Compound & Space group & Case & Method & Remark & Result \\
\hline
Ru(CH$_2$CHCHCH)/Ru(0001) adsorption system & - & - & RPBE//rev-vdW-DF2 & the same calculation in rev-vdW-DF2 missed its lab check & E$_{form}$ (ref. Ru(s), CH$_4$(g), H$_2$(g)) 5.53 eV \\
gaseous BCl2(OtBu) & - & - & PBE0-D3(BJ) & - & R(B-Cl), central atom-ligand 1.768 Å; R(B-O), central atom-ligand 1.324 Å; IAO atomic charge at the B center 0.34 e; net Bader charge on the B center 2.18 e \\
parallel-stacked bilayer MoSe$_2$ at the midpoint of the sliding path from AbA BcB to AbA CaC & - & atomic planes listed from the bottom, A/B/C for anions and a/b/c for cations & HSE06-D3(BJ) on r2SCAN+rVV10 geometries & not checked against measurements; sensitive to the layer spacing, which this method didn't relax & ΔE relative to AbA BcB stacking 29.87 meV per unit cell \\
SiCl$_3$N(CH$_3$)$_2$ surface species on a NiSi$_2$(111) slab with silicon termination & - & - & rev-vdW-DF2 & this method missed its lab check & adsorption energy ΔE$_{ads}$ (exothermic negative) -0.61 eV; formation energy relative to CH$_4$(g), NH$_3$(g), SiH$_4$(g), HCl(g) and H$_2$(g) -1.70 eV \\
gaseous CF2ClI⁻ & - & doublet, anion of: chlorodifluoroiodomethane & ωB97X-D3(BJ) & - & Hirshfeld ρ$_s$(Cl) 0.10; Hirshfeld ρ$_s$(I) 0.38 \\
a-In-Zn-O (cation ratio In:Zn = 1:3) & - & H atom (neighbours Zn at 1.61 Å (which has 3 O), Zn at 1.92 Å (4 O); nearest O at 2.67 and 2.70 Å) at interstitial H (charge -1; as H on metal; nearest metals Zn at 1.6 Å, Zn at 1.9 Å, In at 2.7 Å, Zn at 2.9 Å and Zn at 2.9 Å) & LAK on r2SCAN geometries & such values missed their lab check, which had only other elements; a learned potential made the glass; usually not the lowest form at this charge; includes a lasting rearrangement of the glass & ²H quadrupole coupling constant C_Q 0.052 MHz; electric-field-gradient (EFG) asymmetry η 0.45 \\
gas-phase dissociation SiMe2Cl2 → SiMeCl2 + CH3 & - & - & ωB97M-V//ωB97X-D3(BJ) & not checked against measurements & D_0 4.06 eV \\
B-tantalum pentoxide & C2/c & F in an interstitial position (F$_\text{i}$) & DD-RSH-CAM & a lower state may be missing; the guest may have taken a host atom's site; this method missed its lab check & E(3+/2+) - E$_{VBM}$ 1.98 eV; E$_{CBM}$ - E(3+/2+) 3.67 eV; E(2+/+) - E$_{VBM}$ 2.31 eV; E$_{CBM}$ - E(2+/+) 3.35 eV; E(+/-) - E$_{VBM}$ 2.83 eV; E$_{CBM}$ - E(+/-) 2.83 eV \\
gaseous AlOCl2⁺ & - & singlet, rearranged, cation of: dichlorooxoaluminium & ωB97X-D3(BJ) & - & aluminum–oxygen distance 1.712 Å; d$_{min}$(Al–Cl) 1.996 Å \\
an antiparallel bilayer of WSe2 midway between AbA BaB and AbA CbC stacking & - & sites lettered from the bottom, anions in capitals & rev-vdW-DF2 in Quantum ESPRESSO on VASP's geometries & not checked against measurements; sensitive to the choice of valence shells & ΔE relative to AbA BaB stacking 22.53 meV per unit cell \\
fcc iridium & Fm$\bar{3}$m & migration of the Ta$_\text{Ir}$–V$_\text{Ir}$ pair, path: the lowest for long-range travel & DFT (r2SCAN) & a rival form or path lies close; the same calculation in PBEsol missed its lab check & ΔV$_m$ (> 0 if the migration barrier rises under compression) 3.4 Å^3; strain derivative of the migration barrier for biaxial strain in the (111) plane (tensile positive), minimum over orientations -174 meV/%; strain derivative of the migration barrier for biaxial strain in the (111) plane (tensile positive), maximum over orientations -68 meV/%; minimum strain derivative of the migration barrier over orientations, uniaxial stress along [100] (tensile strain positive) -203 meV/%; upper limit over orientations of the slope of hopping barrier versus tensile strain, uniaxial loading along [100] 75 meV/% \\
N_O in amorphous In-Ga-Zn-O (In:Ga:Zn = 1:1:2) & - & O site coordinated by one Ga (1.92 Å), two Zn (1.94, 2.03 Å) and one In (2.20 Å) in the pristine host & HISS & a learned potential made the glass; not checked against measurements, and a related check on crystals missed; a single hole may be bound too weakly; one site in one model & correlation energy U including structural relaxation 0.05 eV \\
α-SnO & P4/nmm & In on Sn's site, charge -1, atom: Sn with 4 O at 2.18 to 2.26 Å, 3.6 Å from the defect & r2SCAN ΔSCF & such values missed their lab check, which had only other elements & Sn 3d XPS chemical shift relative to the defect-free host -0.26 eV; initial-state Sn 3d binding-energy shift with respect to the pristine crystal -0.25 eV; final-state relaxation contribution to the Sn 3d BE shift from the perfect-lattice value -0.01 eV \\
wurtzite AlN & P63mc & S on N's site, in its lowest form at each charge & DFT (r2SCAN) & not checked against measurements & relaxation volume in charge state +1 with the Fermi level at the valence band maximum 12.4 Å^3; ΔV$_{rel}$ (q = +1, E$_F$ = E$_C$) 19.2 Å^3; rate of change of the formation energy with equibiaxial tensile strain in (001), charge +1, Fermi level at the top of the valence band -148 meV/%; strain derivative of the defect formation energy under uniaxial tension along [100], charge state +1, Fermi level at the VBM -53 meV/% \\
ruthenium aluminide (RuAl) & Pm$\bar{3}$m & randomly located hydrogen interstitial defects (H_i), concentration of 11.8 per 100 host sites & DFT-PBEsol & - & smallest nearest-neighbour separation between hydrogen atoms 1.83 Å; closest H···Al contact 1.81 Å; closest H···Ru contact 1.66 Å; smallest nearest-neighbour separation between aluminum atoms 2.79 Å; closest Al···Ru contact 2.45 Å; smallest nearest-neighbour separation between ruthenium atoms 2.86 Å \\
electron-impact dissociative attachment of SeOCl$_2$ gas forming SeCl$_2$ and O⁻ & - & - & CCSD(T)//ωB97X-D3(BJ) & not checked against measurements & reaction threshold energy from thermochemistry at 0 K 2.29 eV \\
borosilicate glass with four B to 15 Si (modelled as Si30B8O72) & - & reaction Si-O + HF → Si-F + H-O of one molecule with one Si-O bond, at one 1.63 Å bond picked as typical, with the attacked Si bonded to 4 O, and the leaving O to 2 Si at an angle of 124° to the bond & r2SCAN+rVV10 & the glass is a bond-switching model; the highest of 2 saddles & calculated electronic gap of the cell at k = 0 in the transition state (TS) 6.22 eV \\
wurtzite GaN with Mg on 8.33% of the cation sites and Ti on 8.33% of the cation sites & - & (0001) film at +2% biaxial strain, one quasi-random Ga40Mg4Ti4N48 cell, single domain & DFT (LDA) & the same calculation in r2SCAN+rVV10 missed its lab check & d$_{33}$,eff of a clamped film along the film normal 4.71 pm/V \\
a-Ga$_2$O$_3$ & - & Ga atom (neighbours O at 1.92, 1.97, 1.97, 1.99 and 2.05 Å; H at 1.72 Å; nearest metal Ga at 2.69 Å; 1.72 Å from the defect) at interstitial H (charge -1; as H on metal; nearest metals Ga at 1.7 Å, Ga at 1.8 Å, Ga at 2.6 Å, Ga at 3.2 Å and Ga at 3.4 Å) & DFT (r2SCAN) & such values missed their lab check; a learned potential made the glass; usually not the lowest form at this charge & ⁷¹Ga quadrupole coupling constant (C_Q) 6.5 MHz; electric-field-gradient (EFG) asymmetry η 0.72 \\
tetragonal (P42/nmc) ZrO2 with Ce on 6.25% of the cation sites, with the dopants filling adjacent cation planes in turn, normal to the polar phase's c axis & - & stress-free, Zr30Ce2O64 cell & DFT-PBEsol & - & min(a$_{pc}$, b$_{pc}$, c$_{pc}$) 5.090 Å; intermediate edge length of the pseudocubic cell 5.092 Å; longest pseudocubic lattice constant 5.192 Å \\
Ga$_8$CoLu$_2$ & P4/mmm & structure optimized with r2SCAN & LAK + Boltzmann transport with a constant mean free path & the same calculation in r2SCAN missed its lab check; so anisotropic that a polycrystal's value can lie far from the mean & 295 K Hall concentration (unsigned, from the mean Hall coefficient) 2.40 ×10²² cm⁻³; Hall mobility per nm of mean free path at 295 K 1.77 cm²/Vs \\
isolated system of one neutral magnesium atom and one neutral barium atom & - & different orbitals for different spins, lowest state found & scalar-relativistic MP2 & unlike r2SCAN's & 2M_S at R = 0.8 Å 2; 2M_S at R = 1 Å 2; 2M_S at R = 3 Å 0.00 \\
IGZO (InGaZnO$_4$) & P2/m & N–vacancy defect pair (N$_\text{O}$–V$_\text{O}$), Ga and Zn ordered in rows, charge 0, spin 1/2, on the O site with 2 Ga and 2 Zn at a mean 1.99 Å and the O site with 2 Ga and 2 Zn at a mean 2.03 Å, about C1 symmetry, nucleus: In with 6 O at 2.16 to 2.24 Å, 4.85 Å from the atom with the most spin & r2SCAN on HSE06 geometries & this charge is never the stable one; the isotropic part lacks core polarization & isotropic part of the ¹¹⁵In hyperfine interaction 50.2 MHz; anisotropic ¹¹⁵In hyperfine interaction constant b (A∥ = a + 2b) 0.49 MHz \\
monoclinic P21/c HfO$_2$ with 18.8% cation-site Lu doping and 4.69% of O sites vacant for charge compensation & - & relaxed lattice parameters and positions (zero stress), one Hf$_{26}$Lu$_6$O$_{61}$ SQS, no configurational averaging & r2SCAN+rVV10 & - & mean Born effective charge on Lu atoms 3.79 e; mean Born effective charge on Hf atoms 5.03 e; mean Born effective charge on O atoms -2.52 e \\